Computed values

* Am1 Br1 O1 in P4/nmm: r2SCAN+rVV10 magnitude of m$_s$(Am) with SOC 5.24 μB, net spin moment μ$_S$ from a spin-orbit calculation 5.84 μB per formula unit
* Mg2 Ni2 O9 Ta2 in P$\bar{3}$c1: r2SCAN+U magnitude of m$_s$(Ni) with SOC 1.71 μB
* Co1 O6 Re1 Sr2 in R$\bar{3}$: r2SCAN+U magnitude of m$_s$(Co) with SOC 2.59 μB, magnitude of m$_s$(Re) with SOC 0.38 μB, net spin moment μ$_S$ from a spin-orbit calculation 2.07 μB per formula unit
* Ga4 Hf1 V2 in I4/mmm: r²SCAN magnitude of m$_s$(V) with SOC 1.37 μB
* Br5 Ce1 Tl2 in Pnma: r2SCAN+U magnitude of m$_s$(Ce) with SOC 0.99 μB, net spin moment μ$_S$ from a spin-orbit calculation 0.99 μB per formula unit
* F6 K1 Pu1 Sr1 in P$\bar{3}$1c: r²SCAN magnitude of m$_s$(Pu) with SOC 4.24 μB, net spin moment μ$_S$ from a spin-orbit calculation 4.86 μB per formula unit